DFT results

When NbS2H (space group R3m) is calculated with PET-MAD-S 1.6+D3(BJ) (machine-learned potential), the shear modulus (Hill average) is 29.91 GPa, the Young's modulus (Hill average) is 76.29 GPa, the elastic constant C11 is 237.6 GPa, the elastic constant C12 is 78.55 GPa, the elastic constant C13 is 14.62 GPa and the elastic constant C33 is 34.96 GPa.
We ran PET-MAD-S 1.6 (machine-learned potential) on rhombohedral CsNa$_{2}$BiF$_{6}$ (space group No. 146) and found that its volume is 17.1 Å³ per atom.
When wurtzite CdS (space group No. 186) (-1% uniaxial deformation along [0001]) is calculated with HSE06, the calculated smallest direct gap is 2.242 eV. In the lab, unstrained CdS (P63mc) shows a band gap of 2.5 eV (298 K).
When tetragonal BaMnP (space group No. 129) is calculated with optB88-vdW, the magnetic moment is 0.51 μB per atom.